Computed values

| formula | case | functional | Ps along c (ΔP/2) [μC/cm2] |
|---|---|---|---|
| wurtzite GaN containing 8.33 at.% yttrium relative to total cations | (0001) layer under equibiaxial strain of +1%, one Ga44Y4N48 special quasi-random cell, domain-wall-free polarity inversion through the h-BN-like layered structure | r2SCAN | 122.5 |
| wurtzite AlN containing 27.1 at.% scandium relative to total cations | (0001) layer under equibiaxial strain of -1%, one Al35Sc13N48 special quasi-random cell, domain-wall-free polarity inversion through the h-BN-like layered structure | LDA | 122.4 |
| wurtzite AlN containing 37.5 at.% scandium relative to total cations | 0 GPa, one Al30Sc18N48 quasirandom supercell, spatially uniform +P to −P switching through P6_3/mmc | PBEsol | 105.2 |
| wurtzite GaN containing 16.7 at.% scandium relative to total cations | (0001) layer under equibiaxial strain of -2%, one Ga40Sc8N48 special quasi-random cell, domain-wall-free polarity inversion through the h-BN-like layered structure | LDA | 137.8 |